compound & space group & system & functional & remark & result \\
\hline
Sc$_{2}$MgGe$_{2}$ & P4/mbm & - & PET-MAD-S 1.6 (machine-learned potential) & - & Hill shear modulus 58.24 GPa; Young's modulus (Voigt–Reuss–Hill average) 141.3 GPa; second-order elastic constant C$_{11}$ 150.0 GPa; second-order elastic constant C$_{12}$ 49.03 GPa; second-order elastic constant C$_{13}$ 52.99 GPa; second-order elastic constant C$_{33}$ 128.8 GPa \\
TaNb3AsP3 & Cm & - & PET-MAD-S 1.6 (machine-learned potential) & - & Hill shear modulus 97.82 GPa; Young's modulus (Voigt–Reuss–Hill average) 245.3 GPa; ν (Hill average) 0.254; polycrystalline longitudinal sound velocity 6.095 km/s; transverse wave speed c$_{T}$ in a polycrystalline solid 3.501 km/s; Θ$_{D}$ (elastic) 456.4 K \\
Bi$_{6}$S$_{2}$Te$_{7}$ & C2/m & - & MACE-MPA-0+D3(BJ) (machine-learned potential) & - & Hill shear modulus 16.64 GPa; Young's modulus (Voigt–Reuss–Hill average) 43.33 GPa; ν (Hill average) 0.302 \\
PdCo$_{4}$Fe$_{3}$ & Pm & - & EAM (force field) & - & Hill shear modulus 64.24 GPa; Young's modulus (Voigt–Reuss–Hill average) 173.2 GPa; ν (Hill average) 0.348; polycrystalline longitudinal sound velocity 5.524 km/s; transverse wave speed c$_{T}$ in a polycrystalline solid 2.665 km/s; Θ$_{D}$ (elastic) 392.9 K \\
CaI$_{2}$ & Pnma & - & DFT-HSE06 & - & Hill shear modulus 6.05 GPa; Young's modulus (Voigt–Reuss–Hill average) 15.20 GPa; ν (Hill average) 0.256; polycrystalline longitudinal sound velocity 2.217 km/s; transverse wave speed c$_{T}$ in a polycrystalline solid 1.270 km/s; Θ$_{D}$ (elastic) 119.6 K \\
Mg$_{4}$Te$_{2}$I$_{3}$Br & Cm & - & PET-OMat-S+D3(BJ) (machine-learned potential) & - & Hill shear modulus 14.77 GPa; Young's modulus (Voigt–Reuss–Hill average) 36.66 GPa; ν (Hill average) 0.241 \\
CuCsSe & P6$_{3}$/mmc & - & BEEF-vdW & - & Hill shear modulus 18.52 GPa; Young's modulus (Voigt–Reuss–Hill average) 45.73 GPa; second-order elastic constant C$_{11}$ 66.75 GPa; second-order elastic constant C$_{12}$ 21.31 GPa; second-order elastic constant C$_{13}$ 10.22 GPa \\
PtTiGe & P2$_{1}$/m & lattice parameters set to VPtGe values & SevenNet-l3i5 (machine-learned potential) & doubtful: it relaxed to a cell whose proportions differ from the given one's by over 8% & Hill shear modulus 23.14 GPa; Young's modulus (Voigt–Reuss–Hill average) 65.44 GPa; ν (Hill average) 0.414; polycrystalline longitudinal sound velocity 3.619 km/s; transverse wave speed c$_{T}$ in a polycrystalline solid 1.386 km/s; Θ$_{D}$ (elastic) 191.9 K \\
VTlF$_{6}$ & R$\bar{3}$ & lattice parameters set to TlCrF$_{6}$ values & DFT-r2SCAN & doubtful & Hill shear modulus 17.66 GPa; Young's modulus (Voigt–Reuss–Hill average) 47.73 GPa; second-order elastic constant C$_{11}$ 96.00 GPa; second-order elastic constant C$_{12}$ 42.46 GPa; second-order elastic constant C$_{13}$ 32.05 GPa \\
Hf2ZrVN4 & Pmmm & - & MACE-MPA-0 (machine-learned potential) & - & Hill shear modulus 119.0 GPa; Young's modulus (Voigt–Reuss–Hill average) 308.2 GPa; ν (Hill average) 0.295; polycrystalline longitudinal sound velocity 6.313 km/s; transverse wave speed c$_{T}$ in a polycrystalline solid 3.406 km/s; Θ$_{D}$ (elastic) 505.4 K \\
Bi$_{3}$Cu$_{4}$K & P4/mmm & - & PET-OMat-S (machine-learned potential) & - & Hill shear modulus 12.47 GPa; Young's modulus (Voigt–Reuss–Hill average) 33.90 GPa; second-order elastic constant C$_{11}$ 50.05 GPa; second-order elastic constant C$_{12}$ 44.02 GPa; second-order elastic constant C$_{13}$ 28.45 GPa; second-order elastic constant C$_{33}$ 61.17 GPa \\
ordered AlP$_{0.25}$As$_{0.75}$ & Amm2 & lattice parameters set to Ga$_{4}$PAs$_{3}$ values & DFT-PBEsol & - & Hill shear modulus 40.99 GPa; Young's modulus (Voigt–Reuss–Hill average) 105.0 GPa; ν (Hill average) 0.281; polycrystalline longitudinal sound velocity 6.263 km/s; transverse wave speed c$_{T}$ in a polycrystalline solid 3.456 km/s \\
CdPb$_{3}$Te$_{4}$ & R$\bar{3}$m & - & PET-OMAD-S (machine-learned potential) & - & Hill shear modulus 16.30 GPa; Young's modulus (Voigt–Reuss–Hill average) 43.36 GPa; second-order elastic constant C$_{11}$ 61.56 GPa; second-order elastic constant C$_{12}$ 32.27 GPa; second-order elastic constant C$_{13}$ 34.87 GPa; second-order elastic constant C$_{33}$ 56.01 GPa \\
MoPd4 & I4/m & - & MACE-MPA-0 (machine-learned potential) & - & Hill shear modulus 78.82 GPa; Young's modulus (Voigt–Reuss–Hill average) 208.2 GPa; second-order elastic constant C$_{11}$ 276.0 GPa; second-order elastic constant C$_{12}$ 133.0 GPa; second-order elastic constant C$_{13}$ 166.3 GPa; second-order elastic constant C$_{33}$ 258.1 GPa \\
Hg$_{2}$Cd$_{2}$SeTe$_{3}$ & Amm2 & - & MACE-MPA-0 (machine-learned potential) & - & Hill shear modulus 13.20 GPa; Young's modulus (Voigt–Reuss–Hill average) 35.19 GPa; ν (Hill average) 0.333; polycrystalline longitudinal sound velocity 2.872 km/s; transverse wave speed c$_{T}$ in a polycrystalline solid 1.436 km/s; Θ$_{D}$ (elastic) 146.2 K \\
C$_{2}$H$_{16}$Ga$_{9}$N & P2$_{1}$ & - & PET-OMat-S+D3(BJ) (machine-learned potential) & - & Hill shear modulus 6.43 GPa; Young's modulus (Voigt–Reuss–Hill average) 15.24 GPa; ν (Hill average) 0.185 \\
C$_{12}$H$_{4}$F$_{4}$At$_{2}$O$_{2}$ & P$\bar{1}$ & - & r2SCAN+D3(BJ) & - & Hill shear modulus 4.07 GPa; Young's modulus (Voigt–Reuss–Hill average) 10.80 GPa; ν (Hill average) 0.328 \\
Ge$_{2}$Bi$_{2}$Te$_{5}$ & P1 & P1-ordered, unlike-pair fraction 61% & PET-OMat-S (machine-learned potential) & - & Hill shear modulus 13.14 GPa; Young's modulus (Voigt–Reuss–Hill average) 32.28 GPa; ω$_{max}$(Γ) of the simulation cell 161.9 1/cm; energy relative to the ordered Cm structure 1.328 meV/atom; ν (Hill average) 0.229; polycrystalline longitudinal sound velocity 2.395 km/s \\
Rb3KHg2Pb2 & Pm & - & DFT-PBEsol & - & Hill shear modulus 6.11 GPa; Young's modulus (Voigt–Reuss–Hill average) 15.74 GPa; ν (Hill average) 0.288; polycrystalline longitudinal sound velocity 1.900 km/s; transverse wave speed c$_{T}$ in a polycrystalline solid 1.036 km/s; Θ$_{D}$ (elastic) 100.2 K \\
wurtz-stannite Ag2HgGeS4 & Pmn21 & - & MACE-MPA-0 (machine-learned potential) & - & Hill shear modulus 14.19 GPa; Young's modulus (Voigt–Reuss–Hill average) 38.92 GPa; ν (Hill average) 0.371; polycrystalline longitudinal sound velocity 3.597 km/s; transverse wave speed c$_{T}$ in a polycrystalline solid 1.629 km/s; Θ$_{D}$ (elastic) 189.7 K \\
AuS & P2$_{1}$/c & - & DFT (LDA) & doubtful: it relaxed to a cell whose proportions differ from the given one's by over 8% & Hill shear modulus 15.61 GPa; Young's modulus (Voigt–Reuss–Hill average) 43.86 GPa; ν (Hill average) 0.405; polycrystalline longitudinal sound velocity 3.081 km/s; transverse wave speed c$_{T}$ in a polycrystalline solid 1.232 km/s; Θ$_{D}$ (elastic) 157.1 K \\
Bi$_{4}$Ag$_{2}$Au & C2/m & - & PET-OMAD-S (machine-learned potential) & - & Hill shear modulus 12.63 GPa; Young's modulus (Voigt–Reuss–Hill average) 35.63 GPa; ν (Hill average) 0.411; polycrystalline longitudinal sound velocity 2.673 km/s; transverse wave speed c$_{T}$ in a polycrystalline solid 1.040 km/s; Θ$_{D}$ (elastic) 119.5 K \\
Ga$_{5}$Cu$_{3}$Ru & I$\bar{4}$m2 & - & PET-OMat-S (machine-learned potential) & - & Hill shear modulus 21.49 GPa; Young's modulus (Voigt–Reuss–Hill average) 59.85 GPa; second-order elastic constant C$_{11}$ 108.5 GPa; second-order elastic constant C$_{12}$ 89.65 GPa; second-order elastic constant C$_{13}$ 80.62 GPa; second-order elastic constant C$_{33}$ 117.5 GPa \\
Zn$_{2}$Li$_{2}$Sr$_{3}$As$_{4}$ & P$\bar{3}$m1 & - & PET-MAD-S 1.6 (machine-learned potential) & - & Hill shear modulus 33.02 GPa; Young's modulus (Voigt–Reuss–Hill average) 80.61 GPa; second-order elastic constant C$_{11}$ 102.5 GPa; second-order elastic constant C$_{12}$ 20.69 GPa; second-order elastic constant C$_{13}$ 26.36 GPa; second-order elastic constant C$_{33}$ 82.25 GPa \\